DFT results

MgPdCuGa (F-43m, No. 216) was studied in rVV10+SOC, where its ΔH<sub>f</sub> equals -0.4 eV per atom.

Within HISS, MnRhCoSi (F-43m, No. 216) is found to have a lowest Γ-point phonon frequency excluding acoustic modes (imaginary reported as negative) of 223.5 1/cm.

Within DFT-PBEsol, AgGaSTe (I2<sub>1</sub>2<sub>1</sub>2<sub>1</sub>, No. 24) is found to have a ΔH<sub>f</sub> of -0.3 eV per atom.

Within DD-RSH-CAM, baddeleyite-type TaNO is found to have a computed bandgap of 3.4 eV. Experimentally, it has a band gap of 2.5 eV.

Within DFT-PBEsol, Ru<sub>2</sub>Cu (R32, No. 155) is found to have a phonon-induced electrical resistivity parallel to the basal plane at 300 K of 80.27 μΩ cm, a c-axis electron-phonon resistivity at 300 K of 97.99 μΩ cm, a λ of 0.769 and an electronic mean free path ℓ at 300 K of 1.693 nm.

Within PET-OMAD-S (machine-learned potential), ordered Ba<sub>2</sub>ZnSb<sub>0.5</sub>As<sub>0.5</sub>Bi (Cm, No. 8) is found to have a bulk elastic modulus of 27 GPa.

Zn<sub>7</sub>Se<sub>2</sub>Te<sub>5</sub> (C2/m, No. 12) was studied in vdW-DF3-opt1 (remark: doubtful: it includes the strain energy of another functional's geometry), where its ΔH<sub>f</sub> equals -0.3 eV per atom.

Within DFT-PBEsol, TaMo<sub>2</sub>SiC<sub>4</sub> (P3m1, No. 156) is found to have a cell volume per atom of 12 A^3/atom.